Sc<sub>2</sub>SbBi(100) surface (space group Pbcm, no. 57), slab thickness = 8.3 Å
functional: N12
DOS within ~0.2 eV of E<sub>F</sub>: 0.284 states/eV per atom

Ti<sub>2</sub>RhC(11-20) surface (space group R-3m, no. 166), slab thickness = 8.9 Å
functional: HSE12
DOS within ~0.2 eV of E<sub>F</sub>: 0.287 states/eV per atom

Mo2Ru3Ni (space group P3m1)
functional: r²SCAN+rVV10
DOS within ~0.2 eV of E<sub>F</sub>: 1.008 states/eV per atom

Pt<sub>3</sub>Pd(0001) surface (space group P6<sub>3</sub>/mmc, no. 194), slab thickness = 4.6 Å
functional: DFT (LDA)
DOS within ~0.2 eV of E<sub>F</sub>: 2.035 states/eV per atom

MgLaPd<sub>2</sub>Zn(100) surface (space group I-4m2, no. 119), slab thickness = 4.0 Å
functional: DFT-PBEsol
remark: doubtful
DOS within ~0.2 eV of E<sub>F</sub>: 0.540 states/eV per atom

PdZrSb<sub>2</sub>, thin (100)-oriented layer, ~8 Å thick, indexed on the ordered crystal's axes, outermost Sb replaced by Bi
functional: hybrid DFT (HSE06)
remark: doubtful
DOS within ~0.2 eV of E<sub>F</sub>: 0.544 states/eV per atom

WPt<sub>5</sub>Zn<sub>4</sub>(101) surface (space group P4/mmm, no. 123), slab thickness = 8.3 Å
functional: DFT-PBEsol
DOS within ~0.2 eV of E<sub>F</sub>: 0.399 states/eV per atom

CoPt<sub>3</sub>(110) surface (space group P4/mmm, no. 123), slab thickness = 5.8 Å
functional: DFT (LDA)
DOS within ~0.2 eV of E<sub>F</sub>: 1.479 states/eV per atom
spin polarisation near the Fermi level: -28.77 %
highest spin moment of any atom: 2.034 Bohr magnetons

Au<sub>4</sub>Al(100) surface (space group I4/m, no. 87), slab thickness = 10.8 Å
functional: SCAN+rVV10
DOS within ~0.2 eV of E<sub>F</sub>: 0.288 states/eV per atom

Mg<sub>5</sub>In<sub>6</sub>Al(001) surface (space group Immm, no. 71), slab thickness = 13.6 Å
functional: DFT-PBEsol
DOS within ~0.2 eV of E<sub>F</sub>: 0.422 states/eV per atom

Ta<sub>10</sub>Nb(001) surface (space group C2/m, no. 12), slab thickness = 14.2 Å
functional: HSE12s
DOS within ~0.2 eV of E<sub>F</sub>: 0.980 states/eV per atom

TiNbNi2Zn2, (10-10) film, about 15 Å thick, with Pt for the outermost Ni
functional: DFT (r2SCAN)
DOS within ~0.2 eV of E<sub>F</sub>: 0.649 states/eV per atom

WPd<sub>2</sub>Ag (space group P4/mmm, no. 123)
functional: MS1
DOS within ~0.2 eV of E<sub>F</sub>: 0.435 states/eV per atom
avg. Fermi velocity v<sub>F</sub>: 5.984 10⁵ m/s

AuPb<sub>3</sub>(101) surface (space group I-42m, no. 121), slab thickness = 8.0 Å
functional: DFT (r2SCAN)
remark: doubtful
DOS within ~0.2 eV of E<sub>F</sub>: 0.422 states/eV per atom

Ag<sub>2</sub>Te<sub>3</sub> (space group Immm, no. 71)
functional: DFT-PBEsol
DOS within ~0.2 eV of E<sub>F</sub>: 0.279 states/eV per atom

Pd<sub>8</sub>In, thin (110)-oriented layer, film thickness ~12 Å, {100}-oriented with respect to the parent cubic axes, Ni in place of the outermost Pd
functional: DFT (r2SCAN)
DOS within ~0.2 eV of E<sub>F</sub>: 0.886 states/eV per atom
spin polarisation near the Fermi level: -49.21 %
highest spin moment of any atom: 1.021 Bohr magnetons